{"compound": "double perovskite CdBa2TeO6", "method": "PBEsol", "volume [Å³/atom]": 14.5}
{"compound": "KNa2AsO4", "space_group": "I-42m", "method": "PBEsol", "volume [Å³/atom]": 15.0}